Computed values

rev-vdW-DF2 predicts that an As_S center (next to 1 Mo and 2 Re) in orthorhombic Mo2NbReS8 in Pmm2 (1 in every 16 substituted) (remark: doubtful: it includes the strain energy of another functional's geometry) has a substitutional energy of 0.52 eV.

HSE06 hybrid DFT gives a S_As center (8-fold site) in tetragonal As3CsMg4 in P4/mmm (1 in every 12 substituted) (remark: doubtful: it includes the strain energy of another functional's geometry) a substitutional energy of 0.48 eV.

r2SCAN meta-GGA predicts that a Pt_Co center in hexagonal Al9Co2Sr in P6/mmm (1 in every 4 substituted) has a substitutional energy of -0.86 eV.

DFT-LDA gives a Pb_Ga center in orthorhombic Al4AsGa2Sb5 in Pmm2 (1 in every 8 substituted) (remark: doubtful: it includes the strain energy of another functional's geometry) a substitutional energy of 1.12 eV.

SevenNet-l3i5 (machine-learned potential) gives Br substituting for Se in 2H-NbSe2 in P63/mmc (1 in 16) (remark: doubtful: it includes the strain energy of another functional's geometry) a substitutional energy of -0.01 eV.

SevenNet-0 (machine-learned potential) gives a Pt_Ag center (next to 8 Ag, 2 Al and 2 In) in tetragonal ordered Ag3In0.5Al0.5 in P4/mmm (1 in every 24 substituted) a substitutional energy of -0.89 eV.

r2SCAN meta-GGA predicts that Cd substituting for Ag (11-fold site) in YAg6Al4 in P-6m2 (1 in 18) has a substitutional energy of 0.19 eV.

DFT (PBEsol) gives an Au_Ga center in tetragonal Ga2S2Te in I41md (1 in every 12 substituted) a substitutional energy of 2.81 eV.

r2SCAN meta-GGA gives a Mn_Ag center in tetragonal AgGa2Se4 in P-42m (1 in every 4 substituted) a substitutional energy of -1.85 eV.

r2SCAN+SOC predicts that a Ta_Sc center in hexagonal ScTe in P63/mmc (1 in every 16 substituted) (remark: doubtful: it includes the strain energy of another functional's geometry) has a substitutional energy of 3.49 eV.

HSE06 hybrid DFT gives a Sc_Ca center (next to 4 Ag and 4 Zn) in tetragonal Ag2Ca3Zn in P4/mmm (1 in every 12 substituted) a substitutional energy of -0.08 eV.

DFT (PBEsol) gives a Pt_Al center in tetragonal AlMn in P4/mmm (1 in every 16 substituted) a substitutional energy of -0.18 eV.